DFT results

pristine Ru(0001), reaction Si(nBu)(OH)3 → C4H11O3Si* + H* (by O-H scission; Si(nBu)(OH)3 = butyltrihydroxysilane), surface cell area 1.01 nm², p = 10 Pa
functional: transition-state theory on optB88-vdW//r2SCAN+rVV10
remark: r2SCAN+rVV10 missed its lab check on sticking probabilities; assumes that the H is carried off; with estimated vibrations
lg(r_net / s⁻¹) per site, competing pathways excluded, T = 150 °C: 4.3
lg(r_net / s⁻¹) per site, competing pathways excluded, T = 250 °C: 4.3
lg(r_net / s⁻¹) per site, competing pathways excluded, T = 350 °C: 4.3
lg(r_net / s⁻¹) per site, competing pathways excluded, T = 450 °C: 4.2

dissociation of adsorbed SiI2 into adsorbed SiI and adsorbed I on the Ru/Si-terminated (110) surface of CsCl-type RuSi
functional: r2SCAN+rVV10//rev-vdW-DF2
remark: the same calculation in rev-vdW-DF2 missed its lab check; the top lies below the separated reactants or products
forward barrier Ea,fwd, referenced to the adsorbed reactant: -0.09 eV
Ea,app (from the gas-phase reactant): -3.01 eV

one adsorbed cobalt atom at a step with a triangular microfacet (B type) on the (111) surface of aluminum
functional: r2SCAN+rVV10
remark: the adatom is metastable, as it's lower once it enters or rearranges the surface
adsorption energy difference between the foot of the step and the terrace (step minus terrace, negative if the step is favored): -1.189 eV

amorphous SiO2 after drying, with 1.4 free OH/nm² and exposed, strained Si centers, C atom (in C2H5O; bonded to 2 H, O and C) of reacted Si(OEt)4 (split into C6H15O3Si (on O) and C2H5O (on Si)), surface coverage 0.69 nm⁻²
functional: r2SCAN ΔSCF on r2SCAN+rVV10 geometries
remark: not checked against measurements; one small patch, and a learned potential made the glass; the surface is metastable, as it has a lower form; other products may be lower
core-level C 1s binding-energy shift (relative to C bonded to 2 H, O and C in gaseous Si(OEt)4): 0.23 eV
initial-state part of the C 1s shift (relative to C bonded to 2 H, O and C in gaseous Si(OEt)4): 1.02 eV
final-state (screening) part of the C 1s shift (relative to C bonded to 2 H, O and C in gaseous Si(OEt)4): -0.79 eV

HfF4(100) with one added HfF4 unit, ligand transfer F* + Hhfac → hfac* + HF, which hands hfac to the added Hf atom (originally bonded to 6 F), 1.52 nm² cell
functional: rev-vdW-DF2//r2SCAN+rVV10
remark: r2SCAN+rVV10 missed its lab check on barriers; a lower path may exist
Ea from the adsorbed state: 0.89 eV
transition-state energy relative to the separated reactants: -0.11 eV
reverse barrier from the adsorbed products: 0.26 eV

clean TiN(100), reaction [C2H2N3]* + Ru(tmm)(CO)3 → [C2H2N3]Ru(tmm)(CO)2* + CO (Ru(tmm)(CO)3 = tricarbonyl(trimethylenemethane)ruthenium) at a full inhibitor layer of 1,2,4-triazole (bound by triazole → C2H2N3* + ½ H2; 5.6 per nm²), less one molecule per cell,, surface cell area 1.78 nm², p = 10 Pa
functional: transition-state theory on optB88-vdW//r2SCAN+rVV10
remark: not checked against measurements; its electronic state is in doubt; with estimated vibrations
Arrhenius activation energy for reaction from the adsorbed state (250 °C): 1.45 eV
log10 of the rate constant from the adsorbed state in s⁻¹ at 250 °C: -2.7
base-10 logarithm of the reverse rate coefficient in s⁻¹ at 250 °C: 8.1
log10 of the reaction probability per surface collision at 250 °C: -11.5

NaCl-type GaN with Yb substituting 8.33% of the cations, stress-free, Ga44Yb4N48 SQS supercell, one configuration
functional: LDA
remark: not checked against measurements
lattice parameter a: 4.239 angstrom

t-HfO2 (space group P42/nmc) co-doped with 6.25% Y and 3.12% Si on cation sites plus 1.56% compensating V_O per O site, stress-free, Hf29Y2SiO63 SQS supercell, one configuration
functional: r2SCAN+rVV10
remark: not checked against measurements
average high-frequency dielectric constant ε∞: 4.66

the product complex of the gas-phase abstraction RuCl2(CO)3 + SiH3 → RuCl(CO)3 + SiH3Cl, doublet
functional: r2SCAN-D4//ωB97X-D3(BJ)
remark: not checked against measurements
ΔH(298 K) relative to separated reactants: -169.1 kJ mol⁻¹

PtAl (P213), free-standing 0.55 nm diameter [100] nanowire, 8 atoms per repeat, as Al4Pt4
functional: PBEsol on rescaled r2SCAN geometries
remark: partly reconstructed from the ideal cut
N(EF): 0.471 states/(eV atom)

zircon-type ZrSiO4, As incorporated on the Si sublattice
functional: DD-RSH-CAM
remark: this method missed its lab check
(+1/-1) level relative to the valence band maximum: 5.59 eV
(+1/-1) level's depth below the conduction band minimum: 2.39 eV

amorphous InGaZnO_x (In/Ga/Zn molar ratio 1/3/6), O atom (bonded to 1 Ga and 3 Zn; 3.24 Å from the defect) at interstitial H (charge -1; as a hydroxyl; nearest metals Zn at 2.4 Å, Zn at 2.5 Å, Zn at 2.6 Å, Ga at 2.6 Å and Zn at 3.0 Å)
functional: r2SCAN
remark: not checked against measurements; a learned potential made the glass; metals trap two of the electrons, and in HSE06 such forms are almost never as stable as charge +1; includes a lasting rearrangement of the glass; without the cell's charged background, about 0.2 eV higher per unit of positive charge; with the core hole its sign may differ
initial-state oxygen 1s core-electron binding energy minus its mean value in the film without defects: 0.23 eV
initial-state chemical shift of the O 1s XPS binding energy from the same atom's defect-free value: 0.17 eV

free pair of neutral ruthenium and tungsten atoms, interaction energy as a fraction of the bare internuclear repulsion, lowest state identified
functional: scalar-relativistic r2SCAN
remark: not checked against measurements; lacks spin-orbit coupling, which matters here
screening function φ(1.1 Å): 0.00306
screening function φ(1.2 Å): 0.00197
screening function φ(1.3 Å): 0.00121
screening function φ(1.4 Å): 0.000701
screening function φ(1.5 Å): 0.000359
screening function φ(1.6 Å): 0.000136

Si4O5N2 (amorphous), one Ne atom, at the bottleneck of one simulation cell, within a ring of 7 Si, 3 N and 4 O, centered 2.17 Å from the nearest atom of the unperturbed glass, shortest contact Ne···O 2.34 Å
functional: transition-state theory on r2SCAN+rVV10
remark: not checked against measurements; a learned potential made the glass; the top is approximate, as no saddle converged; uncertain by an order of magnitude or more; a real film may be far more permeable
base-10 logarithm of the gas permeability of that cell in mol/(m·s·Pa) at 25 °C in the dilute limit: -26.9
base-10 logarithm of the gas permeability of that cell in mol/(m·s·Pa) at 200 °C in the dilute limit: -22.1
base-10 logarithm of the gas permeability of that cell in mol/(m·s·Pa) at 400 °C in the dilute limit: -19.7
base-10 logarithm of the gas permeability of that cell in mol/(m·s·Pa) at 900 °C in the dilute limit: -17.2

amorphous Ga2O3, O atom (bonded to 3 Ga; 2.37 Å from the defect) at an O vacancy holding two H (charge 0; as two H on metals; the missing O was bonded to 4 Ga; nearest metals Ga at 1.8 Å, Ga at 2.1 Å, Ga at 2.2 Å, Ga at 2.3 Å and Ga at 3.2 Å)
functional: HSE06 on r2SCAN geometries
remark: such values missed their lab check; a learned potential made the glass
¹⁷O NMR quadrupolar coupling parameter C_Q: 4.67 MHz

bare, unpassivated amorphous InGaZnO4, F atom (bonded to Mo; one of 4 alike) of intact adsorbed MoF6, surface coverage 0.86 nm⁻²
functional: r2SCAN+rVV10
remark: one small patch, and a learned potential made the glass; partly dissociated, with a bond stretched by over 18%; a bond of the surface opens
bonded F–Mo distance: 1.84 angstrom
vertical distance above the highest heavy atom of the adsorbate-free surface: 1.9 angstrom

K3Hg11 (Immm), r2SCAN-relaxed structure, a < b < c
functional: HSE06 + Boltzmann transport with a constant mean free path
remark: not checked against measurements
Δρ⊥/ρ0 (orbital, averaged over three axes, Bλ = 100 T·nm): 7.4 %
Δρ⊥/ρ0 (orbital, averaged over three axes, Bλ = 1000 T·nm): 150 %
orbital contribution to the longitudinal magnetoresistance at Bλ = 100 T nm, averaged over x, y and z: 3.8 %
orbital contribution to the longitudinal magnetoresistance at Bλ = 1000 T nm, averaged over x, y and z: 44 %

amorphous Rh65O35 (a-Rh65O35), melt-and-quench method
functional: r2SCAN on PBEsol geometries
remark: a learned potential made the glass
DOS at the Fermi level: 0.93 states/(eV atom)

β-Si3N4(0001) with 6.0 NH2/nm² and 6.0 NH/nm², band of the symmetric N-H stretch of hydrogen-bonded NH2 bonded to N (one mode per cell) at the reacting site after the step N-MoF5* + N2H4 → N-MoF4(NHNH2)* + HF (earlier: MoF6 binds at N-H and loses F as HF; one surface proton had also moved), 1.5 nm² per periodic cell
functional: PBEsol
remark: not checked against measurements; the product may have lower forms; rough, from few k-points
IR intensity per cell summed over both in-plane directions: 12 km/mol

the gas-phase dissociation SiEt4 → SiEt3 + C2H5
functional: B2GP-PLYP-D3(BJ)//ωB97X-D3(BJ)
remark: not checked against measurements
BDE at 0 K: 3.68 eV

an adlayer of atomic F on Mo/N-terminated β-Mo2N(001), 1.08 nm² cell
functional: rev-vdW-DF2
work function for an areal density of 0.9 adsorbates per nm²: 4.49 eV
mean net charge per adsorbate from Bader analysis, coverage 0.9 per nm²: -0.67 e
work function for an areal density of 3.7 adsorbates per nm²: 5.53 eV
mean net charge per adsorbate from Bader analysis, coverage 3.7 per nm²: -0.64 e
work function for an areal density of 5.6 adsorbates per nm²: 6.20 eV
mean net charge per adsorbate from Bader analysis, coverage 5.6 per nm²: -0.62 e

polar orthorhombic (Pca21) ZrO2 with Ce on 6.25% of the cation sites, (111) film at -1% biaxial strain, one quasi-random Zr30Ce2O64 cell, lowest unconstrained path found for polarization reversal in 32 formula units
functional: r2SCAN
remark: not checked against measurements
polarization switching barrier: 26.4 meV per formula unit

gaseous BH3(PH3), name: trihydrido(phosphine)boron
functional: B2GP-PLYP-D3(BJ)//ωB97X-D3(BJ)
remark: not checked against measurements; the ion is at best metastable; a dipole-bound anion wouldn't show in this basis
electron affinity (adiabatic, anion in loosely held pieces): -0.30 eV

pristine W(110), tetrakis(dimethylamido)hafnium adsorbed on a full inhibitor layer of ethanol (bound by EtOH → C2H5O* + ½ H2; 6.7 per nm²), in-plane cell area 1.48 nm²
functional: transition-state theory on r2SCAN+rVV10
remark: not checked against measurements; with estimated vibrations
lg(k_des/s⁻¹), molecular desorption, T = 150 °C: 11.7